- Pd$_5$CdSe (P4/mmm): PBE density of states within about 0.4 eV of the Fermi energy 0.377 states/eV per atom
- TaWS$_2$Se$_2$ (P3m1), Sb atom occupying a Ta lattice site, site fraction 1/4: PBE+D3(BJ) density of states within about 0.4 eV of the Fermi energy 0.239 states/eV per atom
- BaMg$_2$Zn$_2$Si$_3$ (P$\bar{4}$m2), Y atom occupying a Ba lattice site, site fraction 1/4: AM05 density of states within about 0.4 eV of the Fermi energy 0.206 states/eV per atom
- PbGe$_7$ (P3m1), neutral Ge self-interstitial, cell size N$_{atoms}$ = 32: PBE density of states within about 0.4 eV of the Fermi energy 0.217 states/eV per atom
- CsCl-type RuAl, neutral interstitial B, cell size N$_{atoms}$ = 32: PBEsol density of states within about 0.4 eV of the Fermi energy 0.599 states/eV per atom
- Si4Ge3C (Cm): PBEsol density of states within about 0.4 eV of the Fermi energy 0.139 states/eV per atom, E$_{mix}$ (ref. SiGe and SiC, both P63mc) 282.4 meV per atom
- HgReO$_3$ (Pm$\bar{3}$m): PBE density of states within about 0.4 eV of the Fermi energy 0.551 states/eV per atom
- Ag (Fm-3m), neutral Ag vacancy, 27-atom cell: SCC-DFTB (tight binding) (remark: doubtful: the k-mesh, or the interpolation on it, may be too coarse) density of states within about 0.4 eV of the Fermi energy 0.383 states/eV per atom
- HfZr$_2$NbN$_4$ (P$\bar{6}$m2), B atom occupying a N lattice site (next to 3 Nb and 3 Zr), site fraction 1/16: PBEsol density of states within about 0.4 eV of the Fermi energy 0.298 states/eV per atom
- LaCeNi$_5$Cu$_5$ (Amm2): PW91 density of states within about 0.4 eV of the Fermi energy 0.969 states/eV per atom
- Ti2CN (Pmmn): r²SCAN+rVV10 density of states within about 0.4 eV of the Fermi energy 0.281 states/eV per atom
- HfReS$_2$Se$_2$ (P$\bar{6}$m2), As atom occupying a Se lattice site, (0001) biaxial strain ε$_∥$ = +2.4% (ordered-cell indexing), 1 of 8 sublattice sites: PBE density of states within about 0.4 eV of the Fermi energy 0.442 states/eV per atom
- W$_2$B (I4/mcm), neutral W vacancy, 24-atom simulation cell, -2% equibiaxial strain parallel to (001): r2SCAN density of states within about 0.4 eV of the Fermi energy 0.438 states/eV per atom
- Rh2Bi (Fm-3m), Al substituting for Bi, 1 in 8: r2SCAN density of states within about 0.4 eV of the Fermi energy 0.614 states/eV per atom
- beta-Nb2N (P-31m), Ta substituting for Nb, 5.56% Ta: PBEsol density of states within about 0.4 eV of the Fermi energy 0.413 states/eV per atom
- TiVO4 (Cmmm): r2SCAN density of states within about 0.4 eV of the Fermi energy 0.385 states/eV per atom, spin polarization near the Fermi level 99.42 %, largest atomic spin magnetic moment 0.795 μB
- BaAlGe (P$\bar{6}$m2), ε$_{biaxial}$ = +2.25%, strain plane (0001) in the ordered-cell basis: r2SCAN density of states within about 0.4 eV of the Fermi energy 0.482 states/eV per atom
- Al4N3P (P3m1), Ge substituting for P, 1 in 4: PBEsol density of states within about 0.4 eV of the Fermi energy 0.121 states/eV per atom
- HfZr2TiN4 (Pmm2), Bi substituting for Zr (site 2 of 2), 25% Bi: optB88-vdW density of states within about 0.4 eV of the Fermi energy 0.398 states/eV per atom
- TiCoSi (P$\bar{6}$2m), Ge atom occupying a Si lattice site (next to 6 Co and 3 Ti), 16.7% Ge doping: PBE density of states within about 0.4 eV of the Fermi energy 0.736 states/eV per atom
- maldonite (Au$_2$Bi): r2SCAN (remark: doubtful) density of states within about 0.4 eV of the Fermi energy 0.217 states/eV per atom
- NiAs-type TiS, Pb atom occupying a Ti lattice site, site fraction 1/18: r2SCAN density of states within about 0.4 eV of the Fermi energy 0.672 states/eV per atom
- Zr$_2$Hf$_2$C$_3$N (I4/mmm): PBEsol density of states within about 0.4 eV of the Fermi energy 0.193 states/eV per atom, E$_{mix}$ (ref. ZrHfN$_2$ and ZrHfC$_2$, both P4/mmm) -43.54 meV per atom
- ZrTaC$_2$ (P4/mmm): r2SCAN density of states within about 0.4 eV of the Fermi energy 0.239 states/eV per atom